Crystal & Symmetry & Case & Method & Substitution energy [eV] \\
\hline
Ag₅Al₇ & Pm & Cd_{Ag} defect (site 1 of 4), site fraction 1/10 & r2SCAN & 0.50 \\
ilmenite-type ZnGeO3 & R-3 & Cu substituting for Zn, 1 in 8 & MACE-MPA-0+D3(BJ) (machine-learned potential) & 2.42 \\